Simulation summary

crystal; space group; case; functional; average DOS within approximately ±0.4 eV of the Fermi level [states/eV per atom]
ordered Ta0.6Nb0.4W; No. 10; neutral niobium vacancy, 40 atoms per supercell; GGA-PBEsol; 0.752
V3TeSe; No. 63; -; DFT-LDA; 0.798
Ta4V2C3; No. 156; -; r2SCAN+SOC; 0.350
TaW3S4Se4; No. 6; substitutional antimony impurity at the tungsten site (site 3 of 3), on 1 of 6 sublattice sites; r2SCAN+rVV10; 0.353